Simulation summary

BiIn₁₀Au₄ in P1̄, neutral interstitial boron atom (Bᵢ), 30-site supercell / r2SCAN / max. displacement of host atoms 1.153 Å